First-principles data

compound & symmetry & case & functional & result & experiment \\
\hline
Cu2AgO4 & Imma, #74 & -1.5% biaxial strain in (010), no Poisson relaxation & DFT-r2SCAN & average nearest-neighbour interatomic distance 1.872 Å; shortest Cu–X distance (X in the first shell) 1.847 Å; longest Cu–X distance (X = first-shell neighbor) 1.853 Å & - \\
fluorite-type SrCl2 & Fm-3m, #225 & - & G0W0+BSE & exciton binding energy (lowest direct state) 0.807 eV; RI at 589 nm (incl. excitons) 1.800 & refractive index 1.65 (at 589 nm) \\